Computed values

I$_{5}$LiPuRb$_{2}$ (space group Cmc2$_{1}$) was studied in r2SCAN+U, where its valence band edge splitting ΔE$_{v}$ between spin channels equals 3.04 eV and its opposite-spin CBM relative to the overall CBM equals 0.77 eV. Within r2SCAN+rVV10 shifted to the HSE06 gap, C$_{11}$H$_{10}$N$_{2}$O$_{5}$ (space group P$\bar{1}$) is found to have a long-wavelength limit of the optical refractive index n$_{∞}$ of 1.75, an electronic dielectric constant of 3.06, a RI at 589 nm of 1.80, an optical anisotropy Δn in the long-wavelength limit of 0.286, a birefringence at 589 nm of 0.334 and an Abbe coefficient of 20. Within r2SCAN+rVV10, Ba$_{3}$CaLa$_{2}$Te$_{6}$ (space group C2/m) is found to have a Ca–Te nearest-neighbor distance of 3.22 Å, a La–Te nearest-neighbor distance of 3.26 Å and a Ba–Te nearest-neighbor distance of 3.44 Å. Within r2SCAN+rVV10, GeSSb (space group C2/m) is found to have a ρλ figure of merit along the worst transport axis of 206 ×10⁻¹⁶ Ω m². Within r2SCAN+rVV10, LiPu$_{2}$S$_{6}$Tl$_{3}$ (space group C2/m) is found to have a maximum spin moment within an atomic sphere of 4.03 μ_B. CoIr$_{12}$Mn$_{3}$ (space group P4/mmm) was studied in r2SCAN meta-GGA, where its average Bader charge of Mn equals 1.03 e, its average Bader charge of Co equals 0.61 e and its average Bader charge of Ir equals -0.31 e. Within r2SCAN meta-GGA, Co$_{15}$Ga$_{2}$Nd$_{2}$ (space group R$\bar{3}$m) is found to have a total magnetization excluding 4f moments of 23.85 μB per formula unit, a magnetisation excluding the 4f contribution of 1.11 T and a percent spin polarization at the Fermi level excluding 4f moments of -51. Al$_{4}$IrRh$_{3}$ (space group Pmmm) was studied in r2SCAN meta-GGA, where its imaginary part of the dielectric constant due to interband transitions at 0.5 eV equals 18, its imaginary part of the dielectric constant due to interband transitions at 0.75 eV equals 22, its imaginary part of the dielectric constant due to interband transitions at 1 eV equals 23, its imaginary part of the dielectric constant due to interband transitions at 1.25 eV equals 22, its imaginary part of the dielectric constant due to interband transitions at 1.5 eV equals 18 and its imaginary part of the dielectric constant due to interband transitions at 2 eV equals 14. Pd8InSb2 (space group C2/m) was studied in r2SCAN meta-GGA, where its density of states at the Fermi energy equals 0.37 per eV per atom. Within r2SCAN+rVV10, Cl$_{9}$K$_{2}$Nb$_{3}$ (space group C2/m) is found to have a linear pressure coefficient of E$_{g}$ of -29.5 meV/GPa, a computed ∂E$_{g}$/∂(ln V) of 0.56 eV, a computed a$_{V}$ (lowest direct gap) of 0.37 eV and a bulk modulus of 19.1 GPa. Within r2SCAN + spin-orbit coupling, Cl$_{2}$PRb$_{5}$Se$_{4}$ (space group Amm2) is found to have a spin-orbit split-off energy of 0.19 eV, a hole-band spin splitting of 6 meV and a spin-orbit-induced spin splitting in the conduction band of 0.00 meV. InZn$_{3}$Zr$_{4}$ (space group P4/mmm) was studied in r2SCAN meta-GGA, where its volume equals 19.3 Å³ per atom. Within r2SCAN+rVV10, C$_{10}$H$_{20}$N$_{4}$O$_{4}$S (space group P$\bar{1}$) is found to have a B/G of 2.40, a compressional wave velocity of 4.80 km/s, a transverse sound velocity of 2.49 km/s, an average acoustic velocity of 2.78 km/s, a Θ$_{D}$ of 408 K and a minimum phonon thermal conductivity of 1.3 W/(m K). pyrochlore lanthanum hafnate (space group Fd$\bar{3}$m) was studied in r2SCAN shifted to the HSE06 gap, where its optical absorption edge at 10 μm⁻¹ (direct transitions only) equals 6.62 eV, its α$_{direct}$ at λ = 589 nm equals 0.00 per μm and its ideal PCE at 0.5 μm absorber thickness (direct transitions only) equals 0.0 %. In$_{4}$Ir$_{2}$La$_{3}$ (space group P$\bar{6}$) was studied in r2SCAN meta-GGA, where its ρλ figure of merit along the worst transport axis equals 40.8 ×10⁻¹⁶ Ω m². AlF$_{4}$In (space group P4/mmm) was studied in r2SCAN meta-GGA, where its volume equals 14.0 Å³ per atom. Within HSE06 hybrid DFT, O$_{6}$PdSb$_{2}$ (space group P4$_{2}$/mnm) is found to have a computed E$_{g}$ (direct) of 1.20 eV. Bi$_{4}$La$_{2}$Rh (space group P$\bar{4}$m2) was studied in r2SCAN+rVV10 (remark: metallic, and in good metals electrons carry most of the heat), where its B/G equals 3.01, its compressional wave velocity equals 3.02 km/s, its transverse sound velocity equals 1.45 km/s, its average acoustic velocity equals 1.63 km/s, its Θ$_{D}$ equals 156 K and its minimum phonon thermal conductivity equals 0.34 W/(m K). Within r2SCAN+rVV10, KRbSiTe$_{3}$ (space group P$\bar{1}$) is found to have a modulus of the potassium nuclear quadrupole coupling e²Qq/h of 0.966 MHz, a highest nuclear quadrupole resonance frequency of potassium of 0.518 MHz, a main component V$_{zz}$ of the EFG tensor at Si of 2.39 ×10²¹ V/m² and a silicon electric field gradient (EFG) asymmetry parameter of 0.94. Within r2SCAN meta-GGA, CuMg$_{5}$Rh$_{4}$ (space group P4/mmm) (remark: metallic, and in good metals electrons carry most of the heat) is found to have a B/G of 1.90, a compressional wave velocity of 5.41 km/s, a transverse sound velocity of 3.01 km/s, an average acoustic velocity of 3.35 km/s, a Θ$_{D}$ of 406 K and a minimum phonon thermal conductivity of 1.1 W/(m K). Within r2SCAN meta-GGA, B$_{7}$MoY$_{3}$ (space group Cmcm) is found to have a shortest B–B distance of 1.80 Å, a Mo–B nearest-neighbor distance of 2.33 Å and an Y–B nearest-neighbor distance of 2.64 Å. Hf3CBi (space group Cmcm) was studied in r2SCAN meta-GGA, where its reflectance at 450 nm equals 40 %, its reflectance at 550 nm equals 44 %, its reflectance at 633 nm equals 49 % and its reflectance at 650 nm equals 49 %. C$_{10}$H$_{12}$Br$_{4}$CoN$_{2}$ (space group P$\bar{1}$) was studied in r2SCAN+rVV10, where its number of 2p electrons per nitrogen atom in filled states equals 2.8, its centroid of the occupied N 2p PDOS (E$_{VBM}$ = 0) equals -7.23 eV, its number of 1s electrons per hydrogen atom in filled states equals 0.6, its centroid of the occupied H 1s PDOS (E$_{VBM}$ = 0) equals -6.90 eV, its number of 3d electrons per cobalt atom in filled states equals 7.4 and its centroid of the occupied Co 3d PDOS (E$_{VBM}$ = 0) equals -2.10 eV. RuSc$_{3}$Te$_{2}$Zr$_{3}$ (space group P$\bar{6}$2m) was studied in r2SCAN meta-GGA, where its reflectance at 450 nm equals 49 %, its reflectance at 550 nm equals 53 %, its reflectance at 633 nm equals 56 % and its reflectance at 650 nm equals 57 %. Co$_{3}$IrLa$_{8}$ (space group Cm) was studied in r2SCAN meta-GGA, where its La–Co nearest-neighbor distance equals 2.38 Å and its La–Ir nearest-neighbor distance equals 2.76 Å. Na$_{3}$NpPb$_{2}$Se$_{6}$ (space group C2/m) was studied in r2SCAN+rVV10, where its N(E$_{F}$) including spin-orbit coupling equals 0.33 per eV per atom. Ga$_{5}$Pd$_{2}$Sc$_{4}$ (space group P2/m) was studied in r2SCAN meta-GGA, where its spectral width of the hyperbolic regime equals 0.00 eV and its mean imaginary dielectric constant ε₂ due to interband transitions at wavelengths of 800 to 2500 nm equals 46. Y2Rh4Cu2B (space group I4/mmm) was studied in r2SCAN meta-GGA, where its shear modulus G equals 61.3 GPa, its modulus of elasticity equals 163 GPa, its Poisson coefficient equals 0.33, its volumetric mass density equals 9.07 g/cc, its bulk modulus equals 161 GPa and its A$_{U}$ equals 0.30. SrCaSb4 (space group Pm) was studied in r2SCAN+rVV10, where its Sr 4d partial density of states at the Fermi level per eV per Sr atom equals 0.067, its Ca 3d partial density of states at the Fermi level per eV per Ca atom equals 0.079, its Sb 5s partial density of states at the Fermi level per eV per Sb atom equals 0.017 and its Sb 5p partial density of states at the Fermi level per eV per Sb atom equals 0.13. BaIn$_{2}$Sn$_{2}$ (space group I4/mmm) was studied in r2SCAN meta-GGA, where its E$_{f}$ equals -0.39 eV per atom. BrCuErO$_{6}$Te$_{2}$ (space group P2$_{1}$/c) was studied in r2SCAN meta-GGA, where its C$_{11}$ equals 156 GPa, its C$_{12}$ equals 42.1 GPa, its C$_{13}$ equals 28.4 GPa, its C$_{22}$ equals 108 GPa, its C$_{23}$ equals 33.9 GPa and its C$_{33}$ equals 57.2 GPa. Within r2SCAN meta-GGA, Fr$_{2}$O$_{6}$P$_{2}$Ra (space group R$\bar{3}$m) is found to have a volume of 20.3 Å³ per atom.